DFT results

Zr3Pd3PtAs4 (space group Cm) by HISS (remark: doubtful: it includes the strain energy of another functional's geometry) → mixing enthalpy with respect to I-42m Zr<sub>3</sub>Pt<sub>4</sub>As<sub>4</sub> and I-42m Zr<sub>3</sub>Pd<sub>4</sub>As<sub>4</sub> -0.682 meV atom⁻¹